Co substituting for Pd in NbPdSi (space group Pnma, #62) (site fraction 1/8) was studied in r2SCAN, where its lattice parameter a equals 6.429 Å, its lattice parameter b equals 3.745 Å, its length of lattice vector c equals 7.390 Å, its mean dopant–neighbour distance over the 4 closest atoms equals 2.350 Å and its ΔV/V (per-atom volumes) equals -1.551 %.

GeHgSe (space group Pmn2_1, #31) was studied in HISS, where its theoretical band gap equals 0.00 eV.

HfNi3Zn2 (space group P-3m1, #164) was studied in optPBE-vdW, where its electronic DOS in a window of about ±0.4 eV centered on the Fermi energy equals 0.608 states/eV per atom.

Rb2CoS2 (space group Ibam) was studied in r2SCAN (remark: not the ground state), where its electronic DOS in a window of about ±0.4 eV centered on the Fermi energy equals 0.055 states/eV per atom, its spin polarisation near the Fermi level equals -95.44 % and its maximum site-projected spin moment equals 2.440 Bohr magnetons.